{"compound": "reaction iPr-dad* → CH3CH(CH2)NCHCHNCH(CH3)CH3* + H* on Ni-terminated δ-Ni2Si(100) (axes b < a < c)", "system": "iPr-dad: 1,4-diisopropyl-1,4-diazabutadiene", "method": "harmonic transition-state theory on optB88-vdW//rev-vdW-DF2", "remark": "the same calculation in rev-vdW-DF2 missed its lab check on barriers", "log10 of the forward rate constant in s⁻¹ (200 °C)": 1.2, "log10 of the forward rate constant in s⁻¹ (300 °C)": 3.1, "log10 of the forward rate constant in s⁻¹ (400 °C)": 4.5, "log10 of the backward rate constant in s⁻¹ (300 °C, per site at unit coverages)": 8.4, "log10 of the reaction probability per collision from the gas (300 °C)": 0.0}
{"compound": "two-atom system of uncharged N and Ti in free space", "system": "lowest state found, impact parameter b = 0, vs. E_cm", "method": "scalar-relativistic Hartree-Fock", "remark": "not checked against measurements", "distance of closest approach (at 3000 eV) [Å]": 0.212}
{"compound": "uncovered (111) face of rhodium", "system": "Cl atom (bonded to 3 Rh of the surface; one of 2 alike) of reacted SOCl2 (split into OS (on Rh) and 2 × Cl (on Rh)), θ = 1.01 nm⁻²", "method": "r2SCAN ΔSCF on r2SCAN+rVV10 geometries", "remark": "not checked against measurements; other products may be lower", "core-level Cl 2p3/2 binding-energy shift (relative to Cl bonded to S in gaseous SOCl2, after adding the adsorbate-free surface's work function) [eV]": -2.74, "initial-state part of the Cl 2p3/2 shift (relative to Cl bonded to S in gaseous SOCl2, after adding the adsorbate-free surface's work function) [eV]": 0.38, "final-state (screening) part of the Cl 2p3/2 shift (relative to Cl bonded to S in gaseous SOCl2, after adding the adsorbate-free surface's work function) [eV]": -3.12}
{"compound": "amorphous In-Ga-Zn oxide (In:Ga:Zn = 1:3:2)", "system": "O atom (neighbours Ga at 1.85 Å (which has 4 O), Ga at 1.96 Å (5 O), In at 2.17 Å (4 O); 3.23 Å from the defect) at an O vacancy (charge +1; the missing O was bonded to 2 In and 2 Zn; nearest metals In at 2.0 Å, Zn at 2.1 Å, Zn at 2.3 Å, In at 2.8 Å and Zn at 3.2 Å)", "method": "LAK on r2SCAN geometries", "remark": "not checked against measurements; a learned potential made the glass; this form is never the stable one in HSE06", "isotropic ¹⁷O hyperfine coupling [MHz]": -67.3, "principal ¹⁷O hyperfine value (smallest in size) [MHz]": -51.5, "principal ¹⁷O hyperfine value (middle in size) [MHz]": -52.3, "principal ¹⁷O hyperfine value (largest in size) [MHz]": -98.1}